{"compound": "InGaN2", "space_group": "R-3m", "method": "rev-vdW-DF2", "C11 [GPa]": 223.3, "C12 [GPa]": 224.9, "C13 [GPa]": 83.97, "C33 [GPa]": 378.7, "C44 [GPa]": 97.53}
{"compound": "AgPd2AuIn2", "space_group": "P3m1", "method": "MACE-MPA-0 (machine-learned potential)", "C11 [GPa]": 154.6, "C12 [GPa]": 97.53, "C13 [GPa]": 71.17, "C33 [GPa]": 160.9, "C44 [GPa]": 15.27}
{"compound": "YAl4BN6", "space_group": "P3m1", "method": "SevenNet-0 (machine-learned potential)", "C11 [GPa]": 138.9, "C12 [GPa]": 267.0, "C13 [GPa]": 110.8, "C33 [GPa]": 348.2, "C44 [GPa]": -421.1}
{"compound": "body-centered cubic Ag", "method": "MACE-MPA-0 (machine-learned potential)", "C11 [GPa]": 76.20, "C12 [GPa]": 81.24, "C44 [GPa]": 56.65}